First-principles data

compound  symmetry  system  functional  remark  surface energy σ [J m-2]
tungstic oxide (WO₃)  P6  (123̄0) slab  r2SCAN+U  perhaps lowered by a distortion  0.50